Task: estimate the rev-vdW-DF2//r²SCAN+rVV10 result for the etch step (*O)3Si(CH3) + HF(g) → (*O)2SiF(CH3) + *OH (HF breaking the Si-O back bond) on amorphous SiO2 surface bearing 4.1 Si-CH3 groups per square nanometer (Si center with bond distances of 1.62, 1.64 and 1.67 Å to O and 1.85 Å to C before reaction, 1.62 Å bond cleaved, 1.45 nm² simulation cell) (remark: not checked against measurements; one patch of a glass that a learned potential made; one site of one small amorphous model).
Answer: adsorption energy before reaction (negative if bound) -0.40 eV and reaction energy (from the separated reactants to the product, at the best site found) -2.04 eV

Task: estimate the rev-vdW-DF2//r²SCAN+rVV10 result for the reaction Ge2H6(g) → Ge2H5* + H* (dissociative adsorption) at two bonded surface atoms (bare Si and bare Si) on hydrogen-passivated silicon (110) surface outside the reaction site (surface cell area 1.25 nm²) (remark: not checked against measurements).
Answer: adsorption energy before reaction (negative if bound) -0.52 eV and reaction energy (from the separated reactants to the product, at the best site found) -2.42 eV